When W$_{3}$Al (Pm$\bar{3}$n) is calculated with r²SCAN, the magnetic moment per atom is 0.00 μ_B/atom.
When Li$_{3}$Cu$_{8}$ (P$\bar{1}$) is calculated with r²SCAN, the magnetic moment per atom is 0.00 μ_B/atom.
We ran HSE on LaHBrF (R$\bar{3}$m) and found that its cell volume per atom is 20.8 Å^3/atom.
We ran r²SCAN on ScHfTaO6 (P321) and found that its computed energy gap is 4.36 eV.
In the lab, W2C (phase not stated) shows a formation enthalpy of -6.3 kcal/mol (298 K, combustion calorimetry). We ran GGA-PBEsol on epsilon-tungsten semicarbide and found that its E$_{f}$ is -0.07 eV atom⁻¹.
We ran r²SCAN on the (001) surface plane of Fe$_{6}$Ga$_{2}$N (P4/mmm) and found that its surface energy γ is 1.39 J/m2.
We ran r²SCAN on Li$_{4}$Ca$_{3}$Si$_{2}$N$_{6}$ (C2/m) and found that its E$_{f}$ is -1.16 eV atom⁻¹.
When HfTi$_{3}$C$_{4}$ (Cmmm) is calculated with r²SCAN, the modulus of rigidity (G) is 191 GPa and the Young's modulus (Y) is 458 GPa.
We ran r²SCAN on Mn$_{4}$Co$_{11}$Ge$_{5}$ (I4/m) and found that its E$_{f}$ is -0.24 eV atom⁻¹.
When neutral V$_{O}$ in PbSb2O6-type strontium metaantimonate is calculated with HSE, the M$_{tot}$(with vacancy) − M$_{tot}$(pristine) is 0.00 Bohr magnetons.
When a dilute Nb solute in Zr2TaC2 (C2/c) is calculated with r²SCAN, the Nb solution enthalpy is 0.02 eV, the enthalpy of solution of Nb at saturation is 0.02 eV and the Nb solute misfit volume ΔV is 0.6 Å3.
When Sb$_{Sn}$ in SnPOF$_{7}$ (Pbca) is calculated with the study of a defect (r2SCAN+rVV10, against HSE06's band edges), the energy of formation of the defect with the Fermi energy at the gap centre, in the growth limit that favours it is 0.16 eV.
In the lab, LiInSe2 (Pna21) shows a band gap of 2.83 eV (298 K) and a band gap of 2.85 eV. We ran HSE on chalcopyrite LISe and found that its computed direct gap E$_{g}$^dir is 2.57 eV and its computed energy gap including spin-orbit interaction is 2.45 eV.
We ran r2SCAN+rVV10 on LaGeSe$_{3}$ (P2$_{1}$/c) and found that its density is 5.61 g/cm3, its energy above the lowest-energy combination of other phases is 2 meV per atom and its atomisation energy per atom is 4.62 eV atom⁻¹.
When CrSi$_{15}$(CN$_{2}$)$_{8}$N$_{16}$ (P1) is calculated with r²SCAN, the bulk modulus K is 87 GPa.
When Mn$_{5}$Ga$_{2}$Sn (I4/mmm) is calculated with r²SCAN, the cell volume per atom is 15.2 Å^3/atom.
When ScMgMo (P4/nmm) is calculated with LDA, the modulus of rigidity (G) is 48 GPa and the Young's modulus (Y) is 119 GPa.
When Pb$_{Be}$ in zinc blende beryllium sulphide is calculated with r2SCAN, against HSE06's band edges, the donor depth below E$_{c}$ is 2.04 eV and the deepest defect transition level, from the nearer of the VBM and CBM is 2.04 eV.
We ran r2SCAN+rVV10 on Hg3ZnS4 (P-43m) and found that its density is 6.92 g/cm3, its energy above the lowest-energy combination of other phases is 42 meV per atom and its atomisation energy per atom is 2.41 eV atom⁻¹.
When Sr$_{3}$MoN$_{4}$ (C2/c) is calculated with r²SCAN, the E$_{f}$ is -1.12 eV atom⁻¹.
When a dilute Mg solute in ScHf$_{5}$N$_{5}$ (C2/m) is calculated with r²SCAN, the enthalpy of solution of Mg substituting for Sc is 0.74 eV, the enthalpy of solution of Mg substituting for Sc at the solubility limit is 0.74 eV and the ΔV per Mg-for-Sc substitution is -1.6 Å3.
We ran r²SCAN on Ir$_{2}$Si (Pnma) and found that its v$_{F}$ (rms) is 3.45 10⁵ m/s, its a-axis plasma energy ħω_p is 3.43 eV, its b-axis plasma frequency is 3.35 eV and its Drude plasma frequency for E ∥ c is 2.72 eV.
We ran GGA-PBEsol on Sr$_{2}$HoBiO$_{6}$ (P2$_{1}$/c) and found that its density is 7.34 g/cm3.
When Ti$_{4}$CO (Imma) is calculated with r²SCAN, the cell volume per atom is 12.6 Å^3/atom.